Simulation summary

## 4H-SiC (space group P6₃mc, hexagonal), interstitial platinum (Ptᵢ) diffusion, path: the lowest for long-range travel within one plane, charge +2
HSE06 results
remark: a rival form or path lies close; not checked against measurements
pressure derivative of the migration barrier, dE_m/dP: -0.2 Å^3
biaxial strain sensitivity of the activation energy for migration, (001) plane, tension positive: 90 meV/%
(∂Em/∂ε)_min over orientations, uniaxial stress along [100], tension positive: -14 meV/%
highest change in migration barrier per unit tensile strain over all orientations, uniaxial stress along [100]: 135 meV/%

## LaB₂C₂ (space group P4/mbm, tetragonal), r2SCAN-optimized geometry
LAK results
(ρ₀λ)_a, constant mean free path: 14.7 ×10⁻¹⁶ Ω m²
resistivity–mean free path product for transport along c, constant-λ approximation: 28.4 ×10⁻¹⁶ Ω m²
resistivity × mean free path (constant MFP, based on direction-averaged conductivity): 17.5 ×10⁻¹⁶ Ω m²

## Mo(CH3)Cl3 adsorbed on Mo(111)
optB88-vdW//rev-vdW-DF2 results
remark: the same calculation in rev-vdW-DF2 missed its lab check; some starts fell apart, so it may be short-lived
formation energy relative to Mo(s), CH₄(g), HCl(g) and H₂(g): -5.59 eV

## the reaction CH2C(O)CHC(CH2)O* → CH2C(O)CHC(CH)O* + H* on Rh(211)
harmonic transition-state theory on RPBE//rev-vdW-DF2 results
log10 k_fwd (s⁻¹) at 200 °C: 6.0
log10 k_fwd (s⁻¹) at 300 °C: 7.3
log10 k_fwd (s⁻¹) at 400 °C: 8.1
log10 of the backward rate constant in site⁻¹ s⁻¹ at 300 °C and unit coverages: 7.2

## free-standing (100) slab of monoclinic (P21/c) Hf₀.₅Zr₀.₅O₂ with 6 cation layers, alternating Hf/Zr layers, coverage of 2 H₂O per 27 Å² surface cell on each side
r2SCAN+rVV10 results
remark: not checked against measurements
cation sublattice layer spacing L1–L2 (L1 at the surface, both faces averaged): 2.257 Å
cation sublattice layer spacing L2–L3 (L1 at the surface, both faces averaged): 2.791 Å
cation sublattice layer spacing L3–L4 (L1 at the surface, both faces averaged): 2.249 Å

## gaseous SnF4(NCMe), name: (acetonitrile)tetrafluorotin
ωB97M-V//ωB97X-D3(BJ) results
weight of Sn-centered 5s orbitals in the fragmented anion's excess-electron orbital: 43 %
weight of F-centered 2p orbitals in the fragmented anion's excess-electron orbital: 33 %
weight of Sn-centered 5p orbitals in the fragmented anion's excess-electron orbital: 18 %
excess-electron MO character beyond the occupied free-atom AO shells in the dissociated anion: 4 %
root-mean-square (RMS) radius of the attached electron's orbital in the fragmented anion: 1.8 Å

## gas-phase ion-pair formation e⁻ + ZrF4(PMe3) → ZrF4⁻ + PMe3⁺ + e⁻
PBE0-D3(BJ)//ωB97X-D3(BJ) results
remark: not checked against measurements
Eth (thermochemical, 0 K): 7.90 eV

## adsorbate-free Si(100) with tilted dimers in a p(2×2) arrangement, band of the rock of CH2 bonded to C and N (mixed with the rock of CH3 bonded to C; 4 modes per cell) at the reacting site after the step Hf(NEtMe)4 → Hf(NEtMe)3* + NEtMe*, 1.2 nm² surface cell
r2SCAN+rVV10 results
remark: the product may have lower forms
intensity-weighted ⟨ν̃_harm⟩: 795 cm^-1
harmonic band position after H → D exchange: 590 cm^-1

## bare Mo(110) as against amorphous Ta₂O₅ with 4.7 × 10¹⁴ OH/cm², initial uptake of MoO2Cl2 after the inhibitor 3-hexyne (100 Pa; a layer with a one-molecule gap in each cell wherever it stays), precursor pressure of 10 Pa
transition-state theory on optB88-vdW//r2SCAN+rVV10 (no better than guessing on published processes) results
remark: r2SCAN+rVV10 missed its lab check on sticking probabilities; first steps on ideal surfaces, not a film's selectivity; one patch of a glass that a learned potential made; the slab has a lower form; this approach missed its lab check on selectivity; uptake on Mo(110) may be too high; uptake on Ta2O5 may be too high
log10 of the Mo(110)/Ta₂O₅ uptake rate ratio at 250 °C: 0.0
log10 of the Mo(110)/Ta₂O₅ uptake rate ratio at 400 °C: 0.0
log10 of the Mo(110)/Ta₂O₅ uptake rate ratio at 550 °C: 0.1

## HfCuSi (space group Pnma, orthorhombic), at the r2SCAN equilibrium geometry, lattice constants ordered b < a < c
PBEsol + Boltzmann transport with a constant mean free path results
remark: not checked against measurements
relative resistivity change in a transverse magnetic field (orbital effect, averaged over three axes, B times mean free path of 100 T nm): 1.5 %
relative resistivity change in a transverse magnetic field (orbital effect, averaged over three axes, B times mean free path of 1000 T nm): 45 %
longitudinal orbital MR ratio [ρ(B) − ρ(0)]/ρ(0) at Bℓ = 100 T nm, three-axis mean: 0.96 %
longitudinal orbital MR ratio [ρ(B) − ρ(0)]/ρ(0) at Bℓ = 1000 T nm, three-axis mean: 26 %

## dissociative attachment process e + BCl₃(AsH₃) → Cl⁻ + BCl₂(AsH₃) in the gas phase
CCSD(T)//ωB97X-D3(BJ) results
remark: not checked against measurements
Eth (thermochemical, 0 K): 1.09 eV

## YRu₂Ge₂ (space group I4/mmm, tetragonal), r2SCAN-optimized geometry
LAK + Boltzmann transport with a constant mean free path results
remark: the same calculation in r2SCAN missed its lab check
ordinary RH at 295 K (H ∥ a, low-field limit, negative if electron-like): 2.37 ×10⁻¹⁰ m³/C
ordinary part of the weak-field Hall coefficient at 295 K for H//c (RH < 0 if electron-like): 0.684 ×10⁻¹⁰ m³/C
ordinary Hall coefficient R0 in the weak-field limit at 295 K, averaged over directions (negative for electron-like carriers): 1.81 ×10⁻¹⁰ m³/C

## reaction Ta(N(CH3)2)5* → Ta(CH3NCH2)(N(CH3)2)4* + H* on Al-terminated Al3Ta(110)
r2SCAN+rVV10//rev-vdW-DF2 results
remark: the same calculation in rev-vdW-DF2 missed its lab check; the barrier may be too low, as DFT didn't follow the whole path
barrier height from the adsorbed reactant to the transition state: 1.19 eV
ETS relative to the gas-phase reactant: 0.31 eV

## beta-Si3N4 (space group P63/m), interstitial O, in the lowest form on its migration path
PBEsol results
remark: not checked against measurements
lowest eigenvalue of the elastic dipole tensor in charge state 0 (positive for lattice expansion): -1.2 eV
intermediate eigenvalue of the elastic dipole tensor in charge state 0 (positive for lattice expansion): 5.6 eV
largest principal value of the elastic dipole tensor in charge state 0 (positive for lattice expansion): 7.3 eV

## H⁺ dissociation from C₆H₁₀N₃O₂⁺ (the conjugate acid of C₆H₉N₃O₂) in aqueous medium, ligand, in any protonation state: L-histidinate
PBE0-D3(BJ)/SMD//B3LYP-D4 with 12 explicit outer waters results
remark: the method's mean absolute error on like measurements is 1.6 log units
acidity constant pK_a at 25 °C: 5.6

## Ta(CH3NCH2)(N(CH3)2) adsorbed on N-terminated ε-TaN(10-11)
rev-vdW-DF2 results
remark: this method missed its lab check
formation energy relative to Ta(s), CH₄(g), NH₃(g) and H₂(g): 1.17 eV

## RhAl (space group Pm-3m, cubic), freestanding NW (wire axis ∥ [110], D = 1.52 nm), wire stoichiometry Al₂₉Rh₂₉, 58 atoms in the 1D unit cell, temperature 300 K, axial current flow
r2SCAN results
remark: not checked against measurements; magnetic here, unlike the bulk, perhaps spuriously; its moments gain little, and may vanish with more k-points; the k-mesh may miscount a channel
ballistic quantum conductance at ΔEF = -0.2 eV: 7.10 G₀
ballistic quantum conductance at ΔEF = -0.1 eV: 9.39 G₀
ballistic quantum conductance at ΔEF = +0.1 eV: 8.10 G₀
ballistic quantum conductance at ΔEF = +0.2 eV: 9.58 G₀

## B3 AlSb, substitutional boron on the antimony site (BSb), q = -2, n_def = 1 × 10²⁰ cm⁻³, no scattering by free carriers
PBEsol (partly with r2SCAN force constants) + T-matrix and Boltzmann transport results
remark: the same calculation in r2SCAN missed its lab check on dopants that give free carriers
κ_lat at 300 K with the defects modeled as pure mass disorder: 26.3 W/(m·K)

## cleavage of CHCHCCHCH* into CHCHC* and C₂H₂* on PtSi(011) terminated by Si (axis convention b < a < c)
harmonic transition-state theory on r2SCAN+rVV10//rev-vdW-DF2 results
remark: the same calculation in rev-vdW-DF2 missed its lab check on barriers; a lower minimum than the products' lies just after the saddle
log10 of the backward rate constant in site⁻¹ s⁻¹ at 300 °C and unit coverages: 0.9

## amorphous SiO2 with 4.1 OH per nm², reaction [C5H15N2Si]* + Ru(tmm)(CO)3 → [C5H15N2Si]Ru(tmm)(CO)2* + CO (Ru(tmm)(CO)3 = tricarbonyl(trimethylenemethane)ruthenium) at a full inhibitor layer of tris(dimethylamino)(methyl)silane (bound by SiMe(NMe2)3 + H* → SiC5H15N2* + C2H7N; 1.4 per nm²), less one molecule per cell,, 1.45 nm² cell, gas at 10 Pa
transition-state theory on r2SCAN+rVV10 results
remark: not checked against measurements; an unconfirmed saddle; one patch of a glass that a learned potential made; the slab has a lower form; with estimated vibrations
base-10 logarithm of the Arrhenius A factor for reaction from the adsorbed precursor state in s⁻¹ at 250 °C: 12.3
log10[k(250 °C)/s⁻¹] for the adsorbed precursor state reacting: -11.8

## AlH(CH₃)Cl(ads) → AlH(CH₃)(ads) + Cl(ads) on IrAl(110) with mixed Al/Ir termination
optB88-vdW//rev-vdW-DF2 results
remark: this method puts whole depositions too far uphill; a bond is so stretched that an adsorbate may be little more than its pieces
ΔE_rxn (species adsorbed separately): 0.31 eV

## NiSi (space group Pnma), Ni-Si divacancy
RPBE + transition-state theory with r2SCAN vibrations results
remark: the same calculation in r2SCAN missed its lab check on diffusion in compounds; a lower path may exist
base-10 logarithm of the c-axis defect diffusivity in cm²/s at 300 °C: -9.5

## amorphous InGaZnO_x (In/Ga/Zn molar ratio 1/1/2), In atom (bonded to 5 O; 2.55 Å from the defect) at an O vacancy (charge +2; the missing O was bonded to 2 In and 2 Zn; nearest metals Zn at 1.7 Å, In at 2.6 Å, Ga at 3.0 Å, Zn at 3.1 Å and Zn at 3.2 Å)
r2SCAN results
remark: such values missed their lab check, which had only other elements; a learned potential made the glass; includes a lasting rearrangement of the glass
QCC C_Q for In-115: 120 MHz
ηQ: 0.82

## gas-phase dissociation Te(iPr)Cl⁻ → TeCl + iPr⁻
ωB97M-V//ωB97X-D3(BJ) results
remark: not checked against measurements
energy of dissociation at 0 K: 3.88 eV

## dissociative electron attachment to gas-phase RhF(OH) forming OH⁻ and RhF
B2GP-PLYP-D3(BJ)//ωB97X-D3(BJ) results
remark: not checked against measurements
Eth (thermochemical, 0 K): 1.66 eV

## Nb vacancy on Al-terminated D022 Al3Nb(110), bulk-truncated surface, most stable termination
PBEsol + transition-state theory with r2SCAN vibrations results
remark: the same calculation in r2SCAN missed its lab check on pure metals' adatoms; a lower path may exist; an unusually large prefactor, for which the harmonic approximation is untested
log10[Dd (cm²/s)] across [-110] at T = 300 °C: -39.5
base-10 logarithm of the surface mass-transport coefficient δD in cm³ s⁻¹ across [-110] at 100 °C, stoichiometric material: -95.6
base-10 logarithm of the surface mass-transport coefficient δD in cm³ s⁻¹ across [-110] at 300 °C, stoichiometric material: -63.8
base-10 logarithm of the surface mass-transport coefficient δD in cm³ s⁻¹ across [-110] at 400 °C, stoichiometric material: -55.0

## Cu2O(100) with 5.6 bridging OH per nm² (a model of copper's native oxide), reaction O-H* + Ru(C6H6)(chd) → O-Ru(chd)(C6H6·H)* (Ru(C6H6)(chd) = (benzene)(1,3-cyclohexadiene)ruthenium), 1.43 nm² cell
r2SCAN+rVV10 results
transition-state Bader charge of the reacting O atom: -1.10 e
transition-state Bader charge of the reacting H atom: 0.35 e
transition-state Bader charge of the reacting Ru atom: 0.81 e
transition-state Bader charge of the reacting C atom: -0.13 e

## unsupported 6-cation-layer ZrO₂ (001) slab cleaved from the tetragonal P42/nmc phase, NH₃ adsorbed on both surfaces at 1 per 26 Å² each, indexed to lattice parameters 3.6, 3.6 and 5.2 Å
HSE06 on r2SCAN+rVV10 geometries results
remark: not checked against measurements; the film left that phase as it relaxed, and what it became depends on the search; sensitive to the arrangement of H; the k-mesh can miss a band edge
ionization energy (IE) on the side with the higher vacuum energy: 6.65 eV
IE (lower-E_vac face): 6.61 eV
electron affinity referenced to the higher of the slab's two vacuum levels: 1.84 eV
χ (surface with lower E_vac): 1.80 eV
calculated band gap (counting any surface states): 4.81 eV

## the gas-phase silylation WO2Cl2 + SiH4 → WO2(SiH3)Cl + HCl
ωB97X-D3(BJ) results
distance between the W and Cl atoms of the reacting bond in the first reactant: 2.25 Å
W–Cl Mayer bond order in the first reactant (reacting bond): 1.09
W partial charge in the first reactant (Hirshfeld scheme): 0.78 e
second reactant's reacting H–Si bond length: 1.48 Å
H–Si Mayer bond order in the second reactant (reacting bond): 0.96

## Zn₂SiO₄ glass, reaction Zn-O + H2O → Zn-OH + H-O of one molecule with one Zn-O bond, for one 1.93 Å bond chosen for a low-energy transition state, attacked Zn bonded to 4 O, leaving O bonded to 1 Si and 2 Zn at 107° and 117° to that bond
rev-vdW-DF2 on r2SCAN+rVV10 geometries results
remark: not checked against measurements; a learned potential made the glass; other bonds change too; the search is unsure in glasses with a metal
pre-reactive complex energy relative to the separated reactants (free molecule and empty glass): -0.87 eV

## bare TiSi₂ (C54) (001), full inhibitor layer of butylphosphonic acid (bound by BuPO3H2 → PC4H10O3* + H*), surface cell area 1.57 nm², 3.8 molecules nm⁻²
r2SCAN+rVV10 results
remark: sensitive to the site; some protons have moved; the slab has a lower form
projected vdW area of the molecules per unit surface area, overlaps counted once: 0.98
largest pinhole diameter: 0.6 Å
mean height of the topmost atoms of the molecules above the surface: 7.9 Å

## isolated neutral Ar–V diatomic system, putative electronic ground state
scalar-relativistic r2SCAN results
HOMO energy at 0.5 Å: -4.92 eV
HOMO energy at 0.6 Å: -6.05 eV
HOMO energy at 0.7 Å: -5.25 eV
HOMO energy at 0.8 Å: -4.85 eV
HOMO energy at 0.9 Å: -4.29 eV
HOMO energy at 1 Å: -4.32 eV